Compound; Symmetry; Case; Method; Lowest plasmon resonance energy (max-conductivity or avg. polarization) [eV]
LiMgGa10O16; C2221; wavelength: 633, thickness: 10; r2SCAN, for the best-conducting or the mean polarisation; 1.43